DFT results

Ca2Ag2SeTeF2 (P4mm) | r2SCAN | V/N 19.6 Å^3/atom
NbAu (Pmma) | r2SCAN+rVV10 | calculated energy band gap 0.00 eV
Zr4CN3 (I4/mmm) | PBEsol | ΔHf -1.72 eV/atom
orthorhombic Zr2CuAl (Pmmm) | PBEsol | frequency of the lowest Γ-point optical mode (negative values denote imaginary frequencies) 125.8 cm-1
MgBi2Te4 (R-3m) | optB86b-vdW | conduction-band effective mass 0.12 m0
trigonal TiRhZn (P-3m1) | PBEsol | resistivity–mean free path product in the basal plane 16.86 10⁻¹⁶ Ω m² | (ρλ)_c 23.27 10⁻¹⁶ Ω m² | Poisson's ratio (Voigt–Reuss–Hill average) 0.378 | isotropic aggregate VP 5.307 km s⁻¹ | S-wave velocity of the polycrystalline material 2.353 km s⁻¹ | Debye temperature derived from elastic moduli 326.8 K
tetragonal BaHfRuAs2 (I-4m2) | SCAN | density of states within about 0.2 eV of the Fermi energy 0.493 states/eV per atom
MgSc2ZrO6 (R3) | evGW0@r2SCAN | calculated energy band gap 7.01 eV
rhombohedral AcGaF6 (R-3m), external pressure of 8 GPa | r2SCAN | V/N 12.0 Å^3/atom
orthorhombic InAlBP3 (Pmn21) | PBEsol | ΔHf -0.20 eV/atom
cubic PtS2 (Fd-3m) | r2SCAN | lattice parameter along the a axis 10.00 Å | crystallographic density Dx 6.887 g/cc | average distance from each atom to its closest neighbor 2.391 Å [experiment: PtS2 (P-3m1): density 7.66 g/cm³ (298 K)]
tetragonal GaB2N2P (I-4m2), under biaxial strain of -1% in the (110) plane | SCAN | V/N 9.5 Å^3/atom